Crystal  Space group  measured  Theory  Remark  Net moment [μB/atom]
europium iron garnet (Eu3Fe5O12)  -  saturation moment per atom 0.139 μB (garnet, 0 K)  LDA  -  0.65
MnPd  Pm-3m  -  HSEsol  in its own antiferromagnetic order  0.00
TaNi3  P2_1/m  -  r2SCAN+D3  -  0.00
Ca2CuO3  Immm  -  BLYP  in its own antiferromagnetic order  0.00
CoSb2O6  P4_2/mnm  -  PBE  in its own antiferromagnetic order  0.00
FeB-type TiB  -  -  PBE0  -  0.00
C15 LuRh2  Fd-3m  -  LDA  -  0.00
YGa  Cmcm  -  vdW-DF3-opt2  -  0.00
BaGd2ZnO5  Pnma  -  HSEsol  in its own antiferromagnetic order  0.00
Ba2YCu3O7  Pmmm  -  BEEF-vdW  -  0.00
CsCl-type TiFe  -  -  r2SCAN0  -  0.25
sursassite Mn2Al3Si3O11(OH)3  -  -  SCAN  in its own antiferromagnetic order  0.00